Calculated properties

## Al(CH₃)₃ adsorbed on Al-terminated D023-ZrAl₃(110)
optB88-vdW//rev-vdW-DF2 results
remark: the same calculation in rev-vdW-DF2 missed its lab check on binding energies; some starts fell apart, so it may be short-lived
adsorption free energy in the harmonic approximation at 200 °C and 10 Pa: 0.23 eV
adsorption free energy in the harmonic approximation at 300 °C and 10 Pa: 0.51 eV
adsorption free energy in the harmonic approximation at 400 °C and 10 Pa: 0.79 eV

## CO2 adsorbed on Al-terminated Ni2Al3(10-11)
optB88-vdW//rev-vdW-DF2 results
remark: the same calculation in rev-vdW-DF2 missed its lab check on binding energies
adsorption free energy in the harmonic approximation at 200 °C and 10 Pa: -0.79 eV
adsorption free energy in the harmonic approximation at 300 °C and 10 Pa: -0.54 eV
adsorption free energy in the harmonic approximation at 400 °C and 10 Pa: -0.29 eV